Computed values

LDA run on Ag4TeSe5 (I4/m), (110) surface, 18.5 Å thick film finished: calculated energy gap = 0.00 eV
HSE06 run on intermetallic RhPt, (10-11)-oriented film, approx. thickness: 9 Å, orientation: {533} (parent cubic basis), substitution: Co for outermost Pt finished: calculated energy gap = 0.00 eV
r2SCAN run on BaGa5 (P6/mmm) finished: calculated energy gap = 0.00 eV
HSE06 run on intermetallic TiNb2Mo6 (P-1), (001) surface, 15.1 Å thick film finished: calculated energy gap = 0.00 eV
GAM run on BaCoO2 (barium cobalt oxide) (P3_121), (10-10) surface, 11.5 Å thick film finished: calculated energy gap = 0.00 eV
TASK run on OsGa2 (Fddd), (001) surface, 10.9 Å film finished: calculated energy gap = 0.00 eV
BLYP run on Mo2IrNiGe2 (molybdenum iridium nickel germanide) (P-4m2) finished: calculated energy gap = 0.00 eV
HSE06 run on Na2TaVSe4 (sodium tantalum vanadium selenide) (P-6m2), (11-20) surface, 8.6 Å thick film (remark: doubtful: the cells may be in different spin or electronic states, so their differences needn't come from the stated change) finished: calculated energy gap = 0.26 eV
HSE06 run on SrNi2Si (strontium nickel silicide) (Pmmn), (100) surface, 7.9 Å thick film finished: calculated energy gap = 0.00 eV
HSE06 run on NaO4I (C2/c), (001) surface, 8.8 Å thick film finished: calculated energy gap = 4.17 eV
mBJ run on SrCO3 (strontium carbonate) (R32) finished: calculated energy gap = 7.48 eV
HSE06 run on ZrB12 (zirconium dodecaboride) (Fm-3m), (001) surface, 11.0 Å thick film finished: calculated energy gap = 0.00 eV; vs expt.: bulk ZrB12 (Fm-3m): band gap = 0 eV (a metal, no gap)